Simulation summary

## zinc blende Ge₀.₅Si₀.₅, Ag replacing Ge
DFT-HSE06 results
upper limit of the stable charge-state range: 1 e

## zinc-blende GaSb in F-43m, Si on Ga's site
DFT-HSE06 results
remark: this method missed its lab check
upper limit of the stable charge-state range: 1 e
lowest stable defect charge state: 0.00 e

## zinc blende ZnSe, P interstitial
r2SCAN with HSE06 band edges results
remark: a lower state may be missing; a charge may not be stable; a further charge may be stable
upper limit of the stable charge-state range: 3 e

## cubic SrTiO3 in Pm-3m, P on O's site
DD-RSH-CAM results
remark: a further charge may be stable; this method missed its lab check
upper limit of the stable charge-state range: 5 e
lowest stable defect charge state: -1 e

## magnesium aluminate spinel, Co replacing Mg
DD-RSH-CAM results
remark: a further charge may be stable; the carriers may be the host's own; a charge may not be stable; this method missed its lab check
upper limit of the stable charge-state range: 3 e

## ZB gallium arsenide, F interstitial
r2SCAN with HSE06 band edges results
remark: a lower state may be missing; a charge may not be stable; a further charge may be stable
upper limit of the stable charge-state range: 1 e
lowest stable defect charge state: -1 e

## alpha-arsenic telluride, Sn replacing Te, on the 4i site with 3 As neighbours at a mean 2.80 Å
r2SCAN+rVV10 with HSE06 band edges results
remark: a further charge may be stable; this method missed its lab check
upper limit of the stable charge-state range: 0.00 e

## indium gallium zinc oxide in R3m, #160, Hf replacing In
r2SCAN with HSE06 band edges results
remark: a further charge may be stable; this method missed its lab check
upper limit of the stable charge-state range: 1 e
lowest stable defect charge state: 0.00 e

## ordered Ga₀.₁₂₅Al₀.₈₇₅N in Cm, #8, O interstitial, an ordered alloy
DD-RSH-CAM results
remark: a lower state may be missing; this method missed its lab check
upper limit of the stable charge-state range: 1 e
lowest stable defect charge state: -2 e

## α-germanium telluride in R3m, #160, Ti replacing Ge
DFT-HSE06 results
remark: this method missed its lab check
upper limit of the stable charge-state range: 1 e
lowest stable defect charge state: 0.00 e

## 2H-tungsten disulfide in P6₃/mmc, #194, Mg replacing W
DFT-HSE06 results
upper limit of the stable charge-state range: 0.00 e
lowest stable defect charge state: -2 e

## alpha-tellurium dioxide, H replacing O
DD-RSH-CAM results
remark: this method missed its lab check
upper limit of the stable charge-state range: 1 e
lowest stable defect charge state: -1 e

## PZT 50/50 in R3m, #160, Si replacing Pb, on the 3a site with 9 O neighbours at a mean 2.77 Å
DFT-HSE06 results
upper limit of the stable charge-state range: 2 e
lowest stable defect charge state: 0.00 e

## α-Si3N4 in P31c, Be on Si's site, on the 6c site with 4 N neighbours at a mean 1.73 Å
r2SCAN with HSE06 band edges results
remark: a further charge may be stable
upper limit of the stable charge-state range: 0.00 e
lowest stable defect charge state: -2 e

## ordered In₀.₇₅Al₀.₂₅As in P4̄3m, #215, Si replacing In, an ordered alloy
DFT-HSE06 results
remark: this method missed its lab check
upper limit of the stable charge-state range: 1 e
lowest stable defect charge state: 0.00 e

## ordered In₀.₁₂₅Al₀.₈₇₅N in Cm, #8, Hf replacing Al, an ordered alloy, on the 4b site with 4 N neighbours at a mean 1.89 Å
DFT-HSE06 results
remark: a lower state may be missing; a further charge may be stable; this method missed its lab check
upper limit of the stable charge-state range: 1 e
lowest stable defect charge state: 0.00 e

## ordered Ge₀.₂₅Si₀.₇₅ in P4̄m2, #115, Re replacing Ge, an ordered alloy
DFT-HSE06 results
remark: this method missed its lab check
upper limit of the stable charge-state range: 0.00 e
lowest stable defect charge state: -1 e

## tetragonal rutile tin dioxide, Co replacing Sn
r2SCAN with HSE06 band edges results
remark: a further charge may be stable; this method missed its lab check
upper limit of the stable charge-state range: 1 e
lowest stable defect charge state: -1 e

## indium antimonide-I, N interstitial
r2SCAN+rVV10 with HSE06 band edges results
remark: a lower state may be missing; this method missed its lab check
upper limit of the stable charge-state range: 1 e
lowest stable defect charge state: 0.00 e

## h-BN in P63/mmc, Br on N's site
DFT-HSE06 results
upper limit of the stable charge-state range: 2 e
lowest stable defect charge state: -2 e

## alpha-beryllium oxide, Cu replacing Be
r2SCAN with HSE06 band edges results
remark: the carriers may be the host's own; a charge may not be stable; this method missed its lab check
upper limit of the stable charge-state range: 2 e

## macedonite (lead titanate), Cl replacing O, on the 1b site with 1 Ti neighbours at a mean 1.76 Å
r2SCAN with HSE06 band edges results
remark: a further charge may be stable; this method missed its lab check
upper limit of the stable charge-state range: 1 e
lowest stable defect charge state: 0.00 e

## ordered Sc₀.₁₂₅Al₀.₈₇₅N in Cm, #8, W replacing Sc, an ordered alloy
DD-RSH-CAM results
upper limit of the stable charge-state range: 3 e
lowest stable defect charge state: -2 e

## Mo-site Os in free-standing 2H-MoS₂ single layer
dielectric-dependent range-separated hybrid r2SCAN results
largest stable q (signed): 2 e
lowest thermodynamically stable charge state: -1 e

## 2H-molybdenum diselenide in P6₃/mmc, #194, Cl replacing Se
r2SCAN+rVV10 with HSE06 band edges results
remark: this method missed its lab check
upper limit of the stable charge-state range: 1 e

## ZrO2 in P42/nmc, Rh on Zr's site
r2SCAN with HSE06 band edges results
remark: a further charge may be stable
upper limit of the stable charge-state range: 7 e
lowest stable defect charge state: -5 e

## bixbyite indium oxide in Ia3̄, #206, Cl replacing O
DFT-HSE06 results
remark: a further charge may be stable; this method missed its lab check
upper limit of the stable charge-state range: 1 e
lowest stable defect charge state: 0.00 e

## zinc blende aluminum phosphide, Ru replacing Al
DD-RSH-CAM results
upper limit of the stable charge-state range: 1 e
lowest stable defect charge state: -1 e

## trigonal yttrium oxyfluoride, Mo replacing Y
DFT-HSE06 results
upper limit of the stable charge-state range: 3 e

## B3 aluminum antimonide, B replacing Sb
r2SCAN+rVV10 with HSE06 band edges results
remark: a further charge may be stable
upper limit of the stable charge-state range: 0.00 e
lowest stable defect charge state: -2 e

## α-AlF3 in R-3c, Zn on Al's site
r2SCAN with HSE06 band edges results
remark: a further charge may be stable; this method missed its lab check
upper limit of the stable charge-state range: 0.00 e
lowest stable defect charge state: -1 e

## 2H-tungsten diselenide in P6₃/mmc, #194, Cl replacing Se
DD-RSH-CAM results
remark: a further charge may be stable; this method missed its lab check
upper limit of the stable charge-state range: 1 e
lowest stable defect charge state: 0.00 e